Computed values

SiH2(SiH3)-SiH3 + HO2⁻ reaction in water (Si–Si bond oxidation, silicon cluster model), 2 further explicit waters, etchant at 1 mol/L, multistep oxidation / r²SCAN-D4/SMD//B3LYP-D4 (remark: this method missed its lab check) / relative Gibbs energy of the pre-reactive complex (25 °C, separated reactants as zero): 30.0 kJ/mol / free energy ΔG_int at 25 °C of the reaction intermediate prior to bond scission relative to the free reactants: 20.0 kJ/mol / relative Gibbs energy of TS2 at 25 °C (forming Si-O, breaking Si-Si and O-O, transferring H, separated reactants = 0): 20.5 kJ/mol / G_rel of the product complex (25 °C, reference: infinitely separated reactants): -484.8 kJ/mol
a C dangling bond (backed by three Si) with added OH near the interface of Al2O3 on 4H-SiC(0001), 1.1 Å into the 4H-SiC from interface 2, the C face, (000-1), of 4H-SiC against Al2O3 / HSE06 (remark: one site in one model; a lower structure may be missing; the passivant also bonds to other atoms; the passivant doesn't stay bonded at the defect; the defect moves or rebonds away from this site; its depth differs with its charge; this method missed its lab check) / thermodynamic charge-state transition energy (+1/0) measured from the valence band top of 4H-SiC: 0.11 eV
Fd-3m germanium host with vanadium impurities at 3.12% occupancy of the Ge site (1.4×10²¹ cm⁻³), periodic array of neutral dopants, at the undoped r2SCAN lattice, no spin-orbit coupling, conduction band edge taken at L / TASK on r²SCAN geometries (remark: not checked against measurements) / energy of the Γ valley above the CBM (undoped): -0.077 eV / dopant-induced change in the offset of the zone-center conduction valley from the band edge: 0.126 eV / energy above the CBM of the electron valley 0.81 of the way from the zone center to X, without doping: 0.439 eV / change with doping in the height above the conduction band edge of the valley lying 0.81 of the way from Γ to X: 0.004 eV
bare W(110), N atom (bonded to 3 C, and to W of the surface) of intact adsorbed NEt3, coverage 0.88 per nm² / RPBE ΔSCF on r²SCAN+rVV10 geometries (remark: not checked against measurements) / core-level N 1s binding-energy shift (relative to N bonded to 3 C in gaseous NEt3, after adding the adsorbate-free surface's work function): 0.60 eV
amorphous InGaZnO4 cooled from the melt at 270 K/ps, Ga atom (bonded to 4 O; 2.97 Å from the defect) at interstitial H (charge -1; as a hydroxyl; nearest metals Zn at 2.3 Å, Zn at 2.4 Å, In at 3.0 Å, Ga at 3.0 Å and In at 3.0 Å) / r2SCAN (remark: such values missed their lab check; a learned potential made the glass; metals trap two of the electrons, and in HSE06 such forms are almost never as stable as charge +1) / C_Q (e²qQ/h) of ⁷¹Ga: 15.6 MHz / quadrupolar asymmetry parameter η_Q: 0.69
α-Al2O3 (R-3c), Au on Al's site, charge -2, Au relaxed off the site / HSE06 (partly with r²SCAN force constants) + T-matrix (remark: not checked against measurements; the defect's scattering is probably a little low; a charged defect's resonance can depend on the cell's size) / ν_res, lowest resonant scattering frequency of phonons, sharp or broad, from phase shifts: 2.3 THz
aminated monoclinic HfO2(001) (bridging NH2: 3.8 nm⁻², bridging OH: 3.8 nm⁻²), O atom (bonded to H and O, and to Hf of the surface) of intact adsorbed H2O2, coverage 0.95 per nm² / HSE06 ΔSCF on r²SCAN+rVV10 geometries (remark: its lab check passed, but had no case like this; the surface is metastable, as it has a lower form; less sure, as electrons probably drifted into a level that the hole pulls down) / BE(O 1s) relative to E_vac of the surface prior to adsorption (single-line experimental calibration): 538.92 eV / O 1s relative binding energy (substrate line set to zero): 4.22 eV
unfunctionalized (0001) face of hexagonal La2O3, O atom (bonded to H and C, and to La of the surface; donating an H bond to O) of intact adsorbed iPrOH, coverage 0.83 per nm² / r²SCAN on r²SCAN+rVV10 geometries / Bader effective charge of oxygen in the ground state: -1.25 e